Calculated properties

the Σ9 (114)[1-10] symmetric tilt grain boundary in bcc W, pulled along its normal at 0 K with the lateral lattice held, 34-site bicrystal 4.5 Å across at its narrowest with boundaries 13 Å apart, 450 eV cutoff, strain counted from the clean bicrystal's length, tension positive
functional: RPBE
remark: not fully relaxed
normal stress σ at a strain of 14.25%: 21.0 GPa
normal stress σ at a strain of 15%: 21.0 GPa

a perfect crystal of fcc Cu, pulled normal to (113) at 0 K with the lateral lattice held and no shear, in its smallest cell, which allows no slip, tension positive
functional: RPBE
normal stress σ at a strain of 18%: 16.2 GPa
normal stress σ at a strain of 21%: 16.9 GPa
normal stress σ at a strain of 24%: 17.3 GPa
normal stress σ at a strain of 27%: 17.5 GPa
normal stress σ at a strain of 28.5%: 17.5 GPa
normal stress σ at a strain of 29.25%: 17.5 GPa

perfect crystal of bcc Mo, mode I loading normal to (321) at 0 K, fixed cross-section, no shear, slip suppressed by the minimum cell size, tension positive
functional: RPBE
normal stress σ at a strain of 18%: 35.7 GPa
normal stress σ at a strain of 21%: 37.5 GPa
normal stress σ at a strain of 24%: 38.7 GPa
normal stress σ at a strain of 27%: 39.4 GPa
normal stress σ at a strain of 30%: 39.7 GPa
normal stress σ at a strain of 33%: 39.8 GPa